According to HSE06 on r2SCAN+rVV10 geometries, a bilayer of MoSiGeN4 (N-Ge-N-Mo-N-Si-N from the bottom) on MoSiGeN4 (N-Si-N-Mo-N-Ge-N from the bottom) in AbBcBbA BcCaCcB stacking (sites lettered from the bottom, anions in capitals) (remark: not checked against measurements) has a change in average atomic-site electrostatic potential from the bottom layer to the top layer of 88.6 mV.

At the r2SCAN+rVV10 level, RP Ba₅Ti₄O₁₃ (stress-free, space group Fmm2) (remark: not checked against measurements) shows an effective coordination number of Ti of 5.4, a maximum Ti displacement from the ideal position of 0.16 Å and a maximum O displacement from the ideal position of 0.11 Å.

At the r2SCAN with half a core hole level, an O atom (neighbours Zn at 1.98 Å (which has 4 O), Zn at 2.04 Å (4 O), In at 2.18 Å (5 O), In at 2.26 Å (5 O); 2.41 Å from the defect) at an O vacancy (charge +2; the missing O was bonded to 2 In and 1 Zn; nearest metals Zn at 2.2 Å, In at 2.6 Å, In at 2.6 Å, Zn at 2.9 Å and In at 3.1 Å) in a-InGaZnO (In:Ga:Zn = 3:1:2) (broadening of 1 eV, energy axis shifted so the ZnO peak matches experiment) (remark: such values missed their lab check; a learned potential made the glass) shows an O K-edge onset energy (σ = 0.25 Mb) of 531.72 eV, an absorption-weighted mean photon energy ⟨E⟩ at the O K edge from 528 to 548 eV of 538.31 eV and an energy of the sole O K-edge XANES peak of 535.3 eV.

According to HSE06 + transition-state theory with a kT/h prefactor, a Si dangling bond (backed by one Ge, one O and one Si) near the interface of HfO2/SiO2 on Si0.5Ge0.5(001) strained to Si (0.4 Å into the Si0.5Ge0.5 from interface 4, the lower (001) face of Si0.5Ge0.5 against SiO2, total charge 0, reaction: Si-H + HF → Si-F + H2) (remark: one path at one site in one model; an end point may not be fully relaxed; not checked against measurements) has a decadic logarithm of the forward rate constant in 1/s, corrected for zero-point energy, at 125 °C of -6.7, a decadic logarithm of the forward rate constant in 1/s, corrected for zero-point energy, at 400 °C of 1.5, a log10 of the backward rate constant in s⁻¹, including ZPE correction, at 125 °C of -19.6 and a log10 of the backward rate constant in s⁻¹, including ZPE correction, at 400 °C of -6.1.

According to rev-vdW-DF2//r2SCAN+rVV10, acetylacetone (enol) adsorbed on β-Si3N4(10-10) with 4.5 NH2 and 4.5 NH per nm² (coverage 0.76 per nm², intact) (remark: not checked against measurements; at best metastable, as a reacted form is lower in r2SCAN+rVV10) has an E_slab+ads − E_slab − E_ads,free of -0.78 eV.

According to DFT (r2SCAN), a Zn atom (neighbours O at 1.96, 2.02, 2.03 and 2.29 Å; H at 1.84 Å; nearest metal Ga at 2.88 Å; 1.77 Å from the defect) at an O vacancy holding one H (charge +1; as H on metal; the missing O was bonded to 1 In, 2 Ga and 1 Zn; nearest metals Ga at 1.8 Å, Zn at 1.8 Å, In at 2.2 Å, Ga at 2.9 Å and In at 3.7 Å) in a-InGaZnO (In:Ga:Zn = 2:1:1) (remark: such values missed their lab check; a learned potential made the glass) has a C_Q(⁶⁷Zn) of 21.3 MHz and a η (EFG) of 0.65.

According to DFT (r2SCAN), a Ga atom (bonded to 5 O at 1.86 to 2.06 Å) in amorphous Ga-Zn oxide (Ga:Zn = 5:1) (defect-free, quenched sample 5) (remark: such values missed their lab check; a learned potential made the glass) has a ⁷¹Ga C_Q of -8.0 MHz and a η (EFG) of 0.28.

At the DFT (r2SCAN) level, Ca on Ga's site next to a vacancy of Ga in β-Ga2O3 (C2/m) (on the Ga site with 4 O neighbours at a mean 1.84 Å and the Ga site with 4 O neighbours at a mean 1.84 Å, net spin 3 μB at charge +3 and 4 μB at charge +2) (remark: it has rearranged away from the named sites; the same atoms are lower as another defect; the spin is unsure; one charge is never the lowest (negative U); one vibration describes it poorly; one charge would lose its carrier to a band; the host also self-traps holes; from an extrapolated curve; such barriers missed their lab check, and real ones can be far lower) shows a non-radiative hole-capture barrier by Marcus theory, starting from charge state +2 of 1.23 eV.

At the HSE06 on r2SCAN geometries level, an O atom (bonded to 2 In and 3 Zn; 3.57 Å from the defect) at interstitial H (charge -1; as a hydroxyl; nearest metals Zn at 2.4 Å, Zn at 2.4 Å, Zn at 2.4 Å, Zn at 2.4 Å and In at 2.5 Å) in amorphous In-Zn-O with In:Zn = 1:2 (remark: such values missed their lab check; a learned potential made the glass; it may ionize in a larger cell; metals trap two of the electrons, and in HSE06 such forms are almost never as stable as charge +1) shows a ¹⁷O quadrupolar coupling constant C_Q of 2.88 MHz.

At the optB88-vdW//rev-vdW-DF2 level, the SiHF adsorbate on the Si termination of HfSi(210) (axis convention b < c < a) (remark: the same calculation in rev-vdW-DF2 missed its lab check) shows an energy of formation from HF(g), SiH₄(g) and H₂(g) of -1.78 eV.

According to r2SCAN+rVV10//rev-vdW-DF2, the reaction Rh(cod)* → Rh(cyclo[CH2CH2CHCHCH2CHCHCH])* + H* on Rh(100) (cod: 1,5-cyclooctadiene) (remark: the same calculation in rev-vdW-DF2 missed its lab check) has an activation barrier relative to the adsorbed reactant of 0.73 eV.

According to ωB97M-V/SMD//B3LYP-D4 with no outer waters, the aqueous species Ga(C₅H₈NO₂)(H₂O)₄²⁺ (octahedral, singlet, ligand bound by 1 amine N and 1 carboxyl O; ligand, in any protonation state: L-prolinate) has a Wiberg index of the gallium–carboxyl oxygen bond of 0.49, a Wiberg bond order of the Ga–N(amine) bond of 0.45, a smallest Ga–O(water) Wiberg bond index (WBI) of 0.37 and a WBI_max(Ga–OH₂) of 0.39.

According to PBE0-D3(BJ) on r2SCAN+rVV10 geometries, the reaction Si-O + H2 → Si-H + H-O of one molecule with one Si-O bond in La₂Si₂O₇ with an amorphous structure (at one typical 1.61 Å bond of the attacked SiO4 unit, leaving O shared by 1 Si and 2 La, its other bonds at 100° and 143° to this one) (remark: not checked against measurements; a learned potential made the glass; the search is unsure in glasses with a metal) has an energy of the pre-reaction complex relative to the gas-phase molecule and the bare glass of 0.62 eV.

At the PBEsol on HSE06 geometries level, an Al_Si-Ti_Hf pair in zircon-type HfSiO₄ (charge +2, spin 3/2, about C1 symmetry, nucleus: Si with 4 O at 1.60 to 1.66 Å, 3.52 Å from the atom with the most spin) (remark: the isotropic part lacks core polarization) shows an isotropic hyperfine constant a(²⁹Si) of 10.1 MHz and a b(²⁹Si) (A∥ = a + 2b) of -0.23 MHz.

According to a mean-field microkinetic model on rev-vdW-DF2 (worse than guessing on published processes), tungsten thermal ALD on the W(110) surface by alternating WCl₅ and SiH(CH₃)₃ pulses (doses: 10 Pa for 2 s then 100 Pa for 10 s, with 5 s purges) (remark: this model missed its lab check; saturation is unsure, as dense layers rebuild the surface; no growth of W, with solid C favoured; that may be false, as this functional puts deposition too far uphill) has a net W deposition per ALD cycle at 100 °C of 0.013 atoms/nm², a net W deposition per ALD cycle at 200 °C of 0.00 atoms/nm², a net W deposition per ALD cycle at 300 °C of 0.00 atoms/nm² and a net W deposition per ALD cycle at 400 °C of 0.00 atoms/nm².

At the r2SCAN+rVV10//rev-vdW-DF2 level, the decomposition of adsorbed C₆H₆ to an adsorbed CCHCHCHCHCH ring and an adsorbed hydrogen atom on Ir(100) (remark: the same calculation in rev-vdW-DF2 missed its lab check) shows an activation barrier relative to the adsorbed reactant of 1.35 eV and an apparent activation barrier, referenced to the gas-phase reactant of -2.22 eV.